Calculated properties

Compound & Space group & Case & Functional & Result \\
\hline
(110)-oriented HfRhCuZn surface & F-43m, #216 & 4.4 Å thick film & GGA-PBEsol & surface energy 1.7 J/m² \\
La5In2As & I4/mcm & Sb substituting for As, 1 in 4 & HSE & substitution energy -0.1 eV \\
La$_{2}$TiN$_{2}$TeS & I4mm, #107 & - & HSE & energy of mixing ΔE$_{mix}$ (reference states: La$_{2}$TiN$_{2}$S$_{2}$ and La$_{2}$TiN$_{2}$Te$_{2}$, both in space group I4/mmm) 7.205 meV/atom \\
C54 TiGe2 & Fddd & (001) surface, 4.4 Å film & GGA-PBEsol & average nearest-neighbor distance ⟨d$_{NN}$⟩ 2.582 Å; slab thickness between the outermost nuclei 2.359 Å; minimum nearest-neighbour distance 2.579 Å \\
TiNb$_{3}$Mo$_{4}$ & Pmmm, #47 & Ta atom occupying a Nb lattice site (Ta$_{\mathrm{Nb}}$) (site 1 of 2), site fraction 1/12 & PET-OMat-S (machine-learned potential) & substitution energy -0.2 eV \\
ZnPSeS$_{2}$ & C2/m, #12 & 2D slab, 2-layer & r2SCAN+D3(BJ) & computed bandgap energy 2.3 eV \\
ZrMnIrGe & F-43m, #216 & - & r²SCAN & hole effective mass (harmonic mean over directions) 0.312 mₑ \\
Sc$_{3}$PdGa$_{2}$ & - & film, in (101) orientation,, t$_{film}$ ≈ 9 Å, surface ∥ parent {310}_cubic, outermost Ga → In & MS-PBEl & workfunction 3.3 eV \\